Calculated properties

With PBEsol, we obtain for NbMo2Si3C6 (P3m1) a ΔH_f of 0.10 eV/atom. With HSE06, we obtain for Ca2HfTiO6 (I4/m) (pressure: 1.5 GPa) a cell volume per atom of 11.9 Å³ per atom. Calculations on Sc2FeVO6 (R3) with MACE-MPA-0 (machine-learned potential) yield a lowest optical phonon frequency at Γ (imaginary shown as negative) of 151.6 cm⁻¹. With SevenNet-0 (machine-learned potential), we obtain for Fe2AuPdNi4 (P4/mmm) (remark: without LO-TO splitting) a top zone-centre optical mode of 189 cm⁻¹. Calculations on NiAgSn6 (P3) with PBEsol yield a D(E) averaged from about 0.4 eV below to about 0.4 eV above E_F of 0.443 states/eV per atom, a highest Γ-point phonon frequency of the simulation cell of 234.4 cm⁻¹ and a relative energy vs. R-3 ordering of 10.66 meV/atom. With TASK, we obtain for pearl ash (K2CO3) (P21/m) (keeping the Ag2CO3 lattice) (remark: doubtful) a harmonic mean of the directional hole effective masses of 2.899 m₀. Calculations on Sc5SiTe4 (I4/m) with PET-OMAD-S (machine-learned potential) (remark: without LO-TO splitting) yield a top zone-centre optical mode of 368 cm⁻¹. Calculations on Ag4Y3SbO4S4 (I4mm) (keeping the Ag4Bi3SbO4S4 lattice) with r²SCAN yield a calculated band gap E_g of 1.67 eV.